ZnGaInO4 [P2/m, #10], H_{i}–Zn_{Ga} pair, Ga and Zn ordered in rows, charge 0, Cs symmetry, local vibrational mode: the 3rd highest of 3, a bend or wag of H across its bond to O by HSE06 at r2SCAN's lattice → harmonic wavenumber 827 cm-1